Task: estimate the r²SCAN result for BeHgZnTe3(010) (Cm) (4.3 Å thick film).
Answer: calculated minimum vertical band gap 2.154 eV

Task: estimate the DFT-LDA result for PtNiGa2(110) (P4/mmm) (8.5 Å thick film).
Answer: calculated bandgap energy 0.00 eV

Task: estimate the optB88-vdW result for the (001) surface of NbPS (Immm) (6.0 Å film) (remark: doubtful: it includes the strain energy of another functional's geometry).
Answer: surface energy γ 1.58 J/m2

Task: estimate the PBE+D3(BJ) result for a neutral vacancy on the C sublattice (VC) (next to 4 Ge) in GeSiC2 (P3m1) (32-site supercell, all Δμ = 0 relative to the elemental phases) (remark: doubtful: it includes the strain energy of another functional's geometry).
Answer: energy of formation 2.02 eV

Task: estimate the GGA-PBEsol result for AlGaB2N4 (Amm2).
Answer: mean interatomic distance between gallium and its 4 nearest neighbouring atoms 1.887 Å

Q: What does PBE+D3 give for a (001)-cut slab of SiO2 (about 7 Å thick, with selenium in place of the outermost oxygen)?
A: The E_vac − E_VBM is 6.44 eV.

Task: estimate the r²SCAN result for the (110) surface of LiBi (P4/mmm) (11.8 Å film) (remark: doubtful).
Answer: WF 4.04 eV

Task: estimate the GGA-PBE result for In substituting for Ga in B2 NiGa (Pm-3m) (1 in 16).
Answer: lattice parameter along the a axis 2.937 Å, average distance from the dopant site to its 8 nearest neighbors 2.636 Å and relative variation of the volume per atom 1.672 %

Q: What does PBE+D3(BJ) give for a neutral vacancy on the In sublattice (VIn) in InGaTe2 (R-3m) (28-site supercell, all Δμ = 0 relative to the elemental phases) (remark: doubtful: it includes the strain energy of another functional's geometry)?
A: The energy of formation is 0.18 eV.

Task: estimate the PET-MAD-S 1.6+D3(BJ) (machine-learned potential) result for Li5Cl3Br2 (R-3m).
Answer: mean atomic volume 17.7 Å³ per atom

Task: estimate the GGA-PBE result for hexagonal WO3(11-20) (P6/mmm) (12.3 Å thick film) (remark: doubtful: it includes the strain energy of another functional's geometry).
Answer: surface energy γ 1.25 J/m2

Task: estimate the optB86b-vdW result for TaNb2Cr3N6 (P31m).
Answer: net spin moment 0.36 μB per atom

Task: estimate the rVV10 result for a neutral Pb vacancy (next to 4 S and 2 Te) in Pb5S4Te (I4/m) (30-atom cell, from the pure elements) (remark: doubtful: it includes the strain energy of another functional's geometry).
Answer: energy of formation 1.44 eV

Q: What does r²SCAN give for a neutral vacancy on the Mg sublattice (VMg) in wurtzite MgO (P63mc) (Mg-rich case, periodic cell with 36 atoms) (remark: doubtful: it includes the strain energy of another functional's geometry)?
A: The energy of formation is 9.27 eV.

Task: estimate the GGA-PBE result for a neutral Sc-on-Cd antisite in ScCdInO4 (Imma) (28-atom cell).
Answer: mean radial displacement of the defect's first coordination shell (positive outward) -0.174 Å and maximum atomic displacement in the host lattice 0.192 Å

Task: estimate the GGA-PBEsol result for TaW2N3(10-10) (P-62c) (4.3 Å thick film) (remark: doubtful: it includes the strain energy of another functional's geometry).
Answer: surface energy γ 2.71 J/m2